Simulation summary

Compound; Symmetry; Theory; ΔHf [eV per atom]; experiment
CaPd2Ge2; I4/mmm; GGA-PBEsol; -0.75; -
Zr3O; R32; r2SCAN+rVV10; -1.55; -
Ba1 Bi1 K1; P63/mmc; r2SCAN+rVV10; -0.94; -
Na2 S1; P4/nmm; r²SCAN; -1.20; Na2 S1 (cubic, Fm-3m): formation enthalpy -372 kJ/mol (298 K)